[r²SCAN] trigonal VCrGaC [P-3m1, no. 164] (remark: without LO-TO splitting): ω_max(Γ) = 710 1/cm
[GGA-PBEsol] rhombohedral Ti8SiC3 [R-3m, no. 166], +2.4% biaxial strain parallel to (10-10): cell volume per atom = 14.9 A^3/atom
[HSE] cubic BaSnF6 [Fm-3m, no. 225], +1.6% (111) biaxial strain, out-of-plane dimension fixed: average nearest-neighbor distance = 2.063 Å, smallest first-neighbour distance of tin = 1.983 Å, d_max from Sn to its first coordination shell = 1.983 Å
[HLE17] triclinic Pb4H6Cl10Si4 [P-1, no. 2]: theoretical smallest valence-to-conduction band gap at the same k-point = 2.253 eV
[CHGNet 0.3.0 (machine-learned potential)] rhombohedral VMn2GaO6 [R3, no. 146]: second-order elastic constant C11 = 189.2 GPa, second-order elastic constant C12 = 135.2 GPa, second-order elastic constant C13 = 73.15 GPa, second-order elastic constant C33 = 140.0 GPa, second-order elastic constant C44 = 22.16 GPa
[GGA-PBEsol] rhombohedral LiScSeTe [R3m, no. 160]: electron effective mass = 1.46 m₀
[r²SCAN] tetragonal Cu8Ge [I4/mmm, no. 139], -1% biaxial strain parallel to (001): cell volume per atom = 11.8 A^3/atom
[HSE] LiGaO2 [R-3m]: electron effective mass = 0.36 m₀
[HSE] ScHfTaO6 [P-31c], -2.25% biaxial strain in the (0001) plane: cell volume per atom = 11.8 A^3/atom
[LAK] trigonal PtI3 [P321, no. 150]: theoretical band gap = 0.00 eV
[DFT-LDA] NaBi2 [Fd-3m] (remark: doubtful: it includes the strain energy of another functional's geometry): formation energy = -0.18 eV atom⁻¹
[GGA-PBEsol] trigonal PbNi2Cl6 [P-31m, no. 162] (remark: without LO-TO splitting): ω_max(Γ) = 282 1/cm
[r²SCAN] monoclinic MoPdTe4 [P21/c, no. 14]: ⟨d⟩ from the Te site to its 4 NNs = 2.797 Å
[HSE06+D3] CH4N2Se [P-421m], +3% biaxial strain in the (001) plane: cell volume per atom = 14.8 A^3/atom
[HSE] orthorhombic Zr2NiPt [Pmc21, no. 26]: N(E) within ~0.2 eV of E_F = 0.523 states/eV per atom
[r2SCAN+D3(BJ)] C5H5ClIN [P21/m] (remark: doubtful): directionally averaged hole effective mass (harmonic mean) = 3.347 m₀
[GGA-PBEsol] CaBAsO5 [P3121], on the lattice of CaBPO5: electron effective mass = 0.57 m₀
[SevenNet-l3i5 (machine-learned potential)] trigonal MgLaNi2P2 [P-3m1, no. 164]: second-order elastic constant C44 = 54.45 GPa, Poisson's ratio ν_H in the Hill approximation = 0.333, aggregate compressional wave velocity V_P = 5.724 km s⁻¹, polycrystalline transverse sound velocity = 2.862 km s⁻¹, θ_D from elastic constants = 378.7 K
[r2SCAN-L] tetragonal Pd5Ag2As [I4/mmm, no. 139]: N(E) within ~0.2 eV of E_F = 0.479 states/eV per atom
[rVV10] triclinic C34H42N6NiS4 [P-1, no. 2] (remark: doubtful: the cell isn't fully relaxed; without LO-TO splitting): ω_max(Γ) = 3155 1/cm
[LDA+SOC] cubic Zr4Au4AlGa3 [P-43m, no. 215], uniaxially strained by +2% along [001]: elastic strain energy = 2.803 meV per atom, uniaxial stress σ (positive in tension) = 2.268 GPa
[r²SCAN] orthorhombic Ti2Ni7 [Fmmm, no. 69]: formation energy = -0.30 eV atom⁻¹
[CHGNet 0.3.0 (machine-learned potential)] tetragonal Ta2Ru4CoNi [P4/mmm, no. 123], uniaxially strained by -2% along [001] (remark: doubtful: it relaxed to a cell whose proportions differ from the given one's by over 8%): elastic strain energy = 0.656 meV per atom, uniaxial stress σ (positive in tension) = -0.784 GPa
[HSE] hexagonal MgAuB4 [P6/mmm, no. 191]: N(E) within ~0.2 eV of E_F = 0.195 states/eV per atom
[r²SCAN] tetragonal Zr3Te [I-4, no. 82]: bulk modulus K = 111 GPa
[r2SCAN+D3(BJ)] monoclinic Sn2VSe5S [Cm, no. 8]: theoretical band gap = 0.00 eV
[HSE] orthorhombic Pt5Au [Cmmm, no. 65] (remark: doubtful: it includes the strain energy of another functional's geometry): formation energy = 0.02 eV atom⁻¹
[r²SCAN] hexagonal RbKHgSb [P-6m2, no. 187]: N(E) within ~0.2 eV of E_F = 0.530 states/eV per atom
[r²SCAN] tetragonal Cr2FeGaN [P4/mmm, no. 123], +1.2% biaxial strain parallel to (001): N(E) within ~0.2 eV of E_F = 0.714 states/eV per atom, spin polarisation near the Fermi level = 30.18 %, maximum spin magnetic moment on a single atom = 2.520 μ_B, μ_orb of the most magnetic element = 0.061 μ_B, elastic strain energy = 1.112 meV per atom, half-trace of the in-plane stress tensor (compression negative) = 1.308 GPa
[PET-OMat-S (machine-learned potential)] Hf4MgGaN2 [P-6m2]: second-order elastic constant C44 = 59.23 GPa, Poisson's ratio ν_H in the Hill approximation = 0.260, aggregate compressional wave velocity V_P = 4.556 km s⁻¹, polycrystalline transverse sound velocity = 2.596 km s⁻¹, θ_D from elastic constants = 337.7 K
[SOGGA] Hg2Cd3S4Te [R3m], +0.75% biaxial strain in the (10-10) plane: theoretical band gap = 0.00 eV
[r2SCAN+D3(BJ)] C20H13Br2Sb [P-1]: theoretical band gap = 3.08 eV